HSE06 on r2SCAN geometries predicts that an O atom (bonded to 2 In and 2 Zn; 3.80 Å from the defect) at interstitial H (charge +1; as a hydroxyl; nearest metals Ga at 2.3 Å, Zn at 2.6 Å, In at 2.8 Å, In at 2.9 Å and In at 3.0 Å) in glassy InGaZnO4 (remark: such values missed their lab check; a learned potential made the glass; includes a lasting rearrangement of the glass) has a ¹⁷O C_Q of -3.44 MHz.